Computed values

rhombohedral Ti3ON(11-23) (space group R3c)
functional: DFT-r2SCAN
surface energy σ: 2.0 J m-2

rhombohedral PbTi(BO3)2(10-17) (space group R-3)
functional: r2SCAN+rVV10
surface energy σ: 0.7 J m-2

monoclinic CsLiSO3·2H2O(0 1 0) (space group Cm)
functional: DFT-r2SCAN
surface energy σ: 0.4 J m-2

tetragonal Mn3FeAl4(0 0 1) (space group P4/mmm)
functional: DFT-r2SCAN
surface energy σ: 2.1 J m-2

Pd5P (space group C2/m), (001) surface
functional: DFT-r2SCAN
surface energy σ: 1.4 J m-2

SrCa2Ti2O7 (space group I4/mmm), (110) surface
functional: DFT-r2SCAN
remark: may be polar
surface energy σ: 3.2 J m-2

orthorhombic ZnGaAlO4(0 1 3) (space group Imma)
functional: DFT-r2SCAN
remark: may be polar
surface energy σ: 1.7 J m-2

rhombohedral silicon monotelluride(11-20) (space group R3m)
functional: r2SCAN+rVV10
surface energy σ: 0.5 J m-2